We ran PBE0 on the v_O-v_O associate in wurtzite BeO (remark: v_O–v_O(-4) may not be converged) and found that its (−4/−2) charge transition level above the VBM is 9.08 eV.